Formula, System, Theory, Remark, "Monolayer height, measured from the uncoated surface's highest atom to the molecules' highest atom with H omitted [Å]"
bare rutile TiO2(110), "ordered monolayer of the amine C12H27N (R-NH2 → RNH2*, R = dodecyl), 2.61 molecules per nm², 1 per cell", rev-vdW-DF2, this kind of calculation missed its lab check; sensitive to the slab's thickness, 7.8
bare AlN(10-10), "ordered monolayer of the thiol C6H6S (R-SH → RS* + H*, R = phenyl, H* on a surface anion), 4.32 molecules per nm², 2 per cell", rev-vdW-DF2, this kind of calculation missed its lab check, 5.7
clean NiAl(110) surface, "ordered monolayer of the carboxylic acid C12H22O2 (R-COOH → RCOO* + ½ H2, R = undec-10-enyl), 4.33 molecules per nm², 1 per cell", rev-vdW-DF2, this kind of calculation missed its lab check, 13.6
clean iridium (111) surface, "ordered monolayer of the phosphonic acid C6H2F5O3P (R-PO(OH)2 → RPO3H* + ½ H2, R = pentafluorophenyl), 2.62 molecules per nm², 1 per cell", rev-vdW-DF2, this kind of calculation missed its lab check, 8.5
clean aluminum (111) surface, "ordered monolayer of the alkyne C12H5F17 (R-C≡CH → RCC* + ½ H2, R = 1H,1H,2H,2H-perfluorodecyl), 2.9 molecules per nm², 1 per cell", rev-vdW-DF2, this kind of calculation missed its lab check, 12.6
clean tantalum (110) surface, "ordered monolayer of the amine C18H39N (R-NH2 → RNH2*, R = octadecyl), 5.21 molecules per nm², 2 per cell", rev-vdW-DF2, this kind of calculation missed its lab check, 23.6
clean rhenium (0001) surface, "ordered monolayer of the phosphonic acid C8H19O3P (R-PO(OH)2 → RPO3H* + ½ H2, R = octyl), 5.08 molecules per nm², 1 per cell", rev-vdW-DF2, this kind of calculation missed its lab check, 11.8
clean TiN(100) surface, "ordered monolayer of the amine C4H11N (R-NH2 → RNH2*, R = butyl), 3.2 molecules per nm², 2 per cell", rev-vdW-DF2, this kind of calculation missed its lab check, 4.6
clean GaN(10-10) surface, "ordered monolayer of the carboxylic acid C13H23F3O2 (R-COOH → RCOO* + H*, R = 12,12,12-trifluorododecyl, H* on a surface anion), 3.04 molecules per nm², 1 per cell", rev-vdW-DF2, this kind of calculation missed its lab check, 12.0
unpassivated (001) face of β-Mo2N, "ordered monolayer of the carboxylic acid C13H26O2 (R-COOH → RCOO* + ½ H2, R = dodecyl), 3.69 molecules per nm², 2 per cell", rev-vdW-DF2, this kind of calculation missed its lab check; r2SCAN+rVV10's magnetism here may be an artefact, 12.9
bare Co(0001), "ordered monolayer of the alkyne C8H6 (R-C≡CH → RCC* + ½ H2, R = phenyl), 3.81 molecules per nm², 2 per cell", rev-vdW-DF2, this kind of calculation missed its lab check, 5.3
clean nickel (111) surface, "ordered monolayer of the carboxylic acid C12H24O2 (R-COOH → RCOO* + ½ H2, R = undecyl), 5.5 molecules per nm², 2 per cell", rev-vdW-DF2, this kind of calculation missed its lab check, 15.6